DFT results

| formula | system | functional | remark | result |
|---|---|---|---|---|
| free-standing (001) slab of antipolar orthorhombic (Pbca) Hf0.5Zr0.5O2 with 6 cation layers | indices based on a 10.0 × 5.2 × 5.1 Å unit cell, alternating Hf/Zr layers, 2 substitution(s) of 2 F for one O per 53 Å² on each side | one-shot HSE06 on r²SCAN+rVV10 orbitals and geometries | not checked against measurements; the k-mesh can miss a band edge | E_vac − E_VBM averaged over both surfaces 9.27 eV; mean electron affinity of the two faces 3.33 eV; calculated bandgap energy (counting any surface states) 5.9 eV |
| a free-standing (100) film of 8 cation layers cut from tetragonal (P42/nmc) HfO2 | indexed on a 3.6 × 3.6 × 5.2 Å cell, 2×1 cell, bare | one-shot HSE06 on r²SCAN+rVV10 orbitals and geometries | this method missed its lab check; it may have no barrier to the lower form; only metastable; the k-mesh can miss a band edge | ionization energy (IE) from the bulk VBM to the higher of the two faces' vacuum levels 9.45 eV; ionization energy (IE) from the bulk VBM to the lower of the two faces' vacuum levels 7.85 eV |